{"formula": "ScI₃/Al(N(CH₃)₂)3/H₂ thermal ALD process for Al₃Sc on Al/Sc-terminated Al₃Sc(111)", "case": "doses: 10 Pa for 2 s then 100 Pa for 10 s then 100 Pa for 10 s, with 5 s purges", "xc": "a mean-field microkinetic model on r2SCAN+rVV10//rev-vdW-DF2 (worse than guessing on published processes)", "remark": "this model missed its lab check; saturation is unsure, as dense layers rebuild the surface; no growth of Al3Sc, with solid AlN favoured; that may be false, as this functional puts deposition too far uphill; not yet steady", "net growth per cycle of aluminum at a deposition temperature of 300 °C [atoms/nm²]": 0.00, "net growth per cycle of scandium at a deposition temperature of 300 °C [atoms/nm²]": 0.00}
{"formula": "strontium- and titanium-codoped wurtzite GaN, with 4.17% and 4.17% of cation sites occupied, respectively", "case": "stress-free, one quasi-random Ga44Sr2Ti2N48 cell", "xc": "DFT-PBEsol", "remark": "not checked against measurements", "basal-plane static dielectric constant at fixed strain": 10.85, "ε∥(0) for E ∥ c at fixed strain": 12.22}